Compound	Space group	System	Method	Remark	Result
FeB	Cmcm	(001) surface, 7.4 Å film	GGA-PBEsol	-	average distance from each atom to its closest neighbor 1.932 Å; film thickness t from the outermost nuclear positions 5.835 Å; closest atom–atom distance 1.780 Å
orthorhombic PtSi	Pnma	(100) surface, 5.6 Å film	PET-OMat-S (machine-learned potential)	-	E_surf 1.3 J/m2
ordered W0.5Mo0.5Si2	P2, no. 3	Ta substitutional on W (Ta_W) (site 2 of 2), 1 out of 6	GGA-PBEsol	-	substitution energy E_sub -0.5 eV
MoSTe	P-3m1, no. 164	neutral S monovacancy (V_S), +3% biaxial epitaxial strain on (0001) (ordered-phase indexing), 24-atom simulation cell	rev-vdW-DF2	doubtful	M_tot per cell 0.125 μ_B; max. atomic spin moment m_s 0.039 μ_B